DFT results

| Crystal | Space group | Theory | Result |
|---|---|---|---|
| Ca$_{12}$MgZn$_5$ | Immm | r²SCAN, with independent particles | film's extinction coefficient k at 193 nm 1.38; film's refractive index n at 193 nm 0.73; thickness for an optical density of 3 at 193 nm 84 nm |
| MnPd2Cu5 | Pbam | r²SCAN, with independent particles | film's extinction coefficient k at 193 nm 1.67; film's refractive index n at 193 nm 1.12 |
| Mn$_3$NiP$_2$ | Pmc2$_1$ | r²SCAN, with independent particles | film's extinction coefficient k at 193 nm 1.94; film's refractive index n at 193 nm 2.02; thickness for an optical density of 3 at 193 nm 54 nm |
| delta′-LiAl$_3$ | Pm-3m | r²SCAN, with independent particles | film's extinction coefficient k at 193 nm 2.09; film's refractive index n at 193 nm 0.22; thickness for an optical density of 3 at 193 nm 58 nm |
| PrPd2Ga | Pnma | r²SCAN, with independent particles | film's extinction coefficient k at 193 nm 1.72; film's refractive index n at 193 nm 1.29; thickness for an optical density of 3 at 193 nm 64 nm |
| Fe$_3$Co$_4$Ge | P4/mmm | r²SCAN, with independent particles | film's extinction coefficient k at 193 nm 1.82; film's refractive index n at 193 nm 1.81; thickness for an optical density of 3 at 193 nm 59 nm |
| Ac$_6$IrO$_{12}$ | R-3 | r²SCAN with the gap of HSE06, with independent particles | film's extinction coefficient k at 193 nm 0.66; film's refractive index n at 193 nm 2.37 |
| GeSiTe$_3$ | P-31m | r²SCAN, with independent particles | film's extinction coefficient k at 193 nm 2.32; film's refractive index n at 193 nm 1.21 |
| AuCu3-type USn$_3$ | - | r²SCAN, with independent particles | film's extinction coefficient k at 193 nm 2.53; film's refractive index n at 193 nm 0.87; thickness for an optical density of 3 at 193 nm 45 nm |
| trigonal selenium | P3$_1$21 | r²SCAN with the gap of HSE06, with independent particles | film's extinction coefficient k at 193 nm 1.15; film's refractive index n at 193 nm 1.72 |
| BaSrNi$_2$O$_6$ | P-6m2 | r²SCAN with the gap of HSE06, with independent particles | film's extinction coefficient k at 193 nm 1.17; film's refractive index n at 193 nm 1.66; thickness for an optical density of 3 at 193 nm 91 nm |
| Fe$_3$V(PO$_4$)$_4$ | Pm | r²SCAN+U with the gap of HSE06, with independent particles | film's extinction coefficient k at 193 nm 0.44; film's refractive index n at 193 nm 1.63 |
| La$_2$MgO$_4$ | Cmce | r²SCAN with the gap of HSE06, with independent particles | film's extinction coefficient k at 193 nm 0.39; film's refractive index n at 193 nm 2.91 |
| Ti$_3$Zn$_2$O | P4$_1$32 | r²SCAN, with independent particles | film's extinction coefficient k at 193 nm 1.78; film's refractive index n at 193 nm 1.18 |
| YSc$_4$S$_6$ | Cmcm | r²SCAN, with independent particles | film's extinction coefficient k at 193 nm 1.71; film's refractive index n at 193 nm 2.22; thickness for an optical density of 3 at 193 nm 61 nm |
| GaAl$_2$N$_3$ | Cm | r²SCAN with the gap of HSE06, with independent particles | film's extinction coefficient k at 193 nm 0.25; film's refractive index n at 193 nm 2.60 |
| SrNi$_2$Ge$_2$ | I4/mmm | r²SCAN, with independent particles | film's extinction coefficient k at 193 nm 1.54; film's refractive index n at 193 nm 1.57 |
| SrCuSbOSe$_2$ | P2$_1$/m | r²SCAN+rVV10 with the gap of HSE06, with independent particles | film's extinction coefficient k at 193 nm 1.97; film's refractive index n at 193 nm 1.80 |
| aluminum nitride (AlN) | F-43m | r²SCAN with the gap of HSE06, with independent particles | film's extinction coefficient k at 193 nm 0.22; film's refractive index n at 193 nm 2.69 |
| ordered In$_{0.5}$Ga$_{1.5}$O$_3$ | Cm | r²SCAN with the gap of HSE06, with independent particles | film's extinction coefficient k at 193 nm 0.33; film's refractive index n at 193 nm 2.10 |
| Ba$_3$RhO$_5$ | Immm | r²SCAN, with independent particles | film's extinction coefficient k at 193 nm 0.76; film's refractive index n at 193 nm 1.81 |
| MgFeAl$_5$ | P4/mmm | r²SCAN, with independent particles | film's extinction coefficient k at 193 nm 2.27; film's refractive index n at 193 nm 0.54 |
| SrLaGaO4 | P212121 | r²SCAN with the gap of HSE06, with independent particles | film's extinction coefficient k at 193 nm 0.18; film's refractive index n at 193 nm 2.57 |
| Ho$_2$W$_2$C$_3$ | C2/m | r²SCAN, with independent particles | film's extinction coefficient k at 193 nm 1.96; film's refractive index n at 193 nm 1.99; thickness for an optical density of 3 at 193 nm 54 nm |
| Sc$_2$FeCo$_5$B$_2$ | P4/mbm | r²SCAN, with independent particles | film's extinction coefficient k at 193 nm 2.08; film's refractive index n at 193 nm 1.43 |
| Zr5CoIn3 | P63/mcm | r²SCAN, with independent particles | film's extinction coefficient k at 193 nm 2.23; film's refractive index n at 193 nm 1.92; thickness for an optical density of 3 at 193 nm 48 nm |
| MgSnSb$_2$ | I4$_1$/amd | r²SCAN+rVV10, with independent particles | film's extinction coefficient k at 193 nm 2.21; film's refractive index n at 193 nm 0.92 |
| In$_3$Se$_2$S$_2$ | C2/m | r²SCAN+rVV10, with independent particles | film's extinction coefficient k at 193 nm 1.99; film's refractive index n at 193 nm 1.67; thickness for an optical density of 3 at 193 nm 54 nm |
| TiW8 | I4/mmm | r²SCAN, with independent particles | film's extinction coefficient k at 193 nm 3.54; film's refractive index n at 193 nm 1.45; thickness for an optical density of 3 at 193 nm 30 nm |
| Pb$_3$GeO$_5$ | P2$_1$ | r²SCAN+rVV10 with the gap of HSE06, with independent particles | film's extinction coefficient k at 193 nm 1.37; film's refractive index n at 193 nm 2.19 |
| PbBi$_2$Te$_4$ | R-3m | r²SCAN with the gap of HSE06, with independent particles | film's extinction coefficient k at 193 nm 1.15; film's refractive index n at 193 nm 1.24 |
| BaCu$_8$P$_4$ | I4/m | r²SCAN, with independent particles | film's extinction coefficient k at 193 nm 1.61; film's refractive index n at 193 nm 1.74 |